transition-state theory on HSE06-D3(BJ)//r2SCAN+rVV10 run on otherwise clean Si(001)-2×1, reaction BH2* → BH* + H* (decomposition of an adsorbed fragment; the group's H moves to a surface Si atom that is three or more bonds from its site, and its B atom bonds to a surface Ge atom that is bonded to its site) at the two atoms of one dimer (Ge-BH2 and Ge-H), 2.36 nm² cell (remark: r2SCAN+rVV10 missed its lab check on barriers; a state with two lone dangling bonds may have a lower, spin-polarized form; the surface rearranged as it relaxed) finished: log k (base 10, s⁻¹), 400 °C = 1.6, log k (base 10, s⁻¹), 600 °C = 4.2, log k (base 10, s⁻¹), 800 °C = 5.9, log k (base 10, s⁻¹), 1000 °C = 7.0